DFT results

| formula | space group | method | result |
|---|---|---|---|
| Y2Sc3S7 | C2/m | r²SCAN | λ_dip (reflectance) 700 nm; dip reflectivity R_dip 14 % |
| C15H18ClNO | P-1, no. 2 | r2SCAN+rVV10 | calculated minimum direct energy gap 3.99 eV |